| Compound | Space group | Case | Functional | Density of states within about 0.2 eV of the Fermi level [states/eV per atom] | Energy relative to the unstrained cell [meV/atom] | Mean in-plane stress, positive in tension [GPa] |
|---|---|---|---|---|---|---|
| Cd3SnSe2Te2 | P4mm, tetragonal | biaxially strained by +3% in the (001) plane, cell otherwise fixed | rev-vdW-DF2 | 0.249 | 16.50 | 3.204 |